Simulation summary

When the reaction SiCl3* + H* → SiCl2* + HCl(g) (elimination from an adsorbed fragment; the group's Cl leaves with the other site's H, and its Si atom bonds to that site) at two bonded surface atoms (Si-SiCl3 and Si-H) on otherwise H-covered Si(110) (1.25 nm² cell) is calculated with transition-state theory on HSE06-D3(BJ)//r²SCAN+rVV10 (remark: not checked against measurements), the base-10 logarithm of the rate constant in s⁻¹ for crossing the activation barrier at 400 °C is -8.7, the base-10 logarithm of the rate constant in s⁻¹ for crossing the activation barrier at 600 °C is -3.5, the base-10 logarithm of the rate constant in s⁻¹ for crossing the activation barrier at 800 °C is -0.3 and the base-10 logarithm of the rate constant in s⁻¹ for crossing the activation barrier at 1000 °C is 1.9.

We ran transition-state theory on ωB97M-V//r²SCAN+rVV10 on the reaction O-Hf(MeCp)2(OMe)* + H2O → O-Hf(MeCp)(OH)(OMe)* + MeCpH (co-reactant's ligand exchange; following O-H* + Hf(MeCp)2Me(OMe) → O-Hf(MeCp)2(OMe)* + CH4; the grafted Hf is bonded to one O of the surface) on α-cristobalite SiO2(101) with 4.9 single silanols per nm² (1.63 nm² cell) (remark: r2SCAN+rVV10 missed its lab check on barriers; a higher saddle may lie on the way) and found that its log10[k(300 °C)/s⁻¹], starting from the adsorbed state is 2.2 and its log10[k(400 °C)/s⁻¹], starting from the adsorbed state is 3.8.